Simulation summary

Task: estimate the HISS result for a nanosheet of trigonal AgInP₂Se₆ [P3̄1c, trigonal] (4 layers).
Answer: computed E_gap 2.0 eV

Task: estimate the HSE06 result for KAg3Cl5F [Amm2].
Answer: computed E_gap 0.0 eV